Simulation summary

According to r2SCAN, the (010) facet of Rb2NaMnO4 in P21/m, #11 (11.9 Å thick film) has an electron affinity (EA) of 2.3 eV.
At the HSE06 level, the (100) surface of CsTl2NbTe4 in I-42m (16.4 Å film) shows an electron affinity (EA) of 3.7 eV.
According to r2SCAN, the (001) facet of K2HgCl4 in C2/m, #12 (13.8 Å thick film) has an electron affinity (EA) of 3.0 eV.
According to r2SCAN, the (100) facet of CuSn2GaO4 in C2/m, #12 (5.6 Å thick film) has an electron affinity (EA) of 2.5 eV.
At the HSE06 level, a (001) film of BiF2Cl (thickness ≈ 14 Å, indices referred to the ordered cell) shows an electron affinity (EA) of 4.2 eV.
At the PBEsol level, the (101) facet of BaBe2N2 in I4/mcm, #140 (7.0 Å thick film) shows an electron affinity (EA) of 1.9 eV.
According to HSE12, the (110) surface of CdZnTe2 in Pmc21 (7.7 Å film) has an electron affinity (EA) of 3.3 eV.
At the r2SCAN+rVV10 level, Cd substituting for Ga in a sheet of HgGaTeI (1 in 9) (remark: doubtful) shows an electron affinity (EA) of 5.2 eV.
According to BEEF-vdW, a sheet of Ag2HfCl6 has an electron affinity (EA) of 4.5 eV.
At the HSE06 level, the (100) surface of Ge3Si2C in I-4m2 (7.4 Å film, hydrogen-capped) shows an electron affinity (EA) of 3.3 eV.
At the HSE06 level, the (010) facet of zinc metasilicate (ZnSiO3) in Pnc2, #30 (3.6 Å thick film) shows an electron affinity (EA) of 3.2 eV.
According to LDA, the (110) facet of NaCdAs in F-43m, #216 (9.2 Å thick film) has an electron affinity (EA) of 3.3 eV.
At the HSE06+D3 level, a sheet of InAlS3 in Cmc21 (1 layer) shows an electron affinity (EA) of 4.2 eV.
At the r2SCAN level, a (100) film of BeZn2Te3 (about 8 Å thick ({110} on the underlying cubic axes), with S for the outermost Te) shows an electron affinity (EA) of 3.8 eV.
According to rVV10, a sheet of nickel perrhenate (NiRe2O8) in P-3m1, #164 (2 monolayers) has an electron affinity (EA) of 6.1 eV.
At the HSE06 level, the (110) surface of TiSiC2 in Pmc21 (11.4 Å film) shows an electron affinity (EA) of 3.1 eV.
According to v2-sregTM, a sheet of AuAsTe in Pca21, #29 (1-layer-thick film) has an electron affinity (EA) of 4.0 eV.
According to HSEsol, the (001) facet of trirutile nickel tantalate (18.0 Å thick film) has an electron affinity (EA) of 4.5 eV.
According to HISS, the (11-20) facet of ordered Cd0.75Zn0.25S0.75Te0.25 in P3m1, #156 (4.1 Å thick film) has an electron affinity (EA) of 3.1 eV.
At the HISS level, Cl-site Se (SeCl) in a sheet of ordered In0.5Al0.5Cl3 (sublattice concentration 1/24) (remark: doubtful) shows an electron affinity (EA) of 5.5 eV.
At the HSE12 level, a (001) film of ordered Sc0.5Al0.5N (thickness ≈ 8 Å, indexed as {100} in the underlying cubic cell) shows an electron affinity (EA) of 1.5 eV.
According to HSE06, the (11-20) facet of LaPbSbO6 in P312, #149 (10.9 Å thick film) has an electron affinity (EA) of 4.6 eV.
According to HSE06, the (11-20) facet of ordered Cd0.5Zn0.5Se0.75Te0.25 in R3m, #160 (6.3 Å thick film) has an electron affinity (EA) of 3.7 eV.
According to r2SCAN+D3(BJ), a sheet of Hf2Se3Te in Pm (1 layer) has an electron affinity (EA) of 4.9 eV.